Computed values

formula	case	method	remark	result
amorphous SiO2 surface bearing 4.1 Si-CH3 groups per square nanometer	etch step (*O)3Si(CH3) + HF(g) + NH3(g) → (*O)3SiF + CH4(g) + NH3(g) (HF replacing CH3, with NH3 as the proton's relay), reaction site: Si, initial bonds to O: 1.61, 1.64 and 1.66 Å, to C: 1.84 Å, bond broken: 1.84 Å, cell area: 1.45 nm²	r²SCAN+rVV10	may include the release of crowding strain; one patch of a glass that a learned potential made; one site of one small amorphous model	length of the new silicon–fluorine bond in the reaction product 1.58 Å
H-terminated Si(111) with one H per top-layer Si atom	etch step (*Si)2SiF2 + HF(g) + H2O(g) → (*Si)SiF3 + *SiH + H2O(g) (HF breaking the Si-Si back bond, with H2O as the proton's relay; once the site has reacted with 1 HF), surface unit cell of 1.15 nm²	r²SCAN+rVV10	-	r(Si–F) for the newly formed bond, product 1.59 Å; r(Si–H) for the newly formed bond, product 1.47 Å